{"compound": "BiSb2ScSe6", "system": "v_Sb[0] (3-fold site) in a sheet, periodic cell with 20 atoms", "method": "DFT (LDA)", "remark": "doubtful", "work function [eV]": 6.04}
{"compound": "tetragonal GaGePt2Y (100) surface", "space_group": "P4/nmm, No. 129", "system": "4.1 Å thick", "method": "HISS", "work function [eV]": 3.86}
{"compound": "Nb6Mn7", "space_group": "R-3m", "system": "(10-11) surface, 8.2 Å film", "method": "BEEF-vdW", "work function [eV]": 4.22}
{"compound": "tetragonal CrV7 (100) surface", "space_group": "I4/mmm, No. 139", "system": "8.3 Å thick", "method": "DFT-r2SCAN", "work function [eV]": 4.86}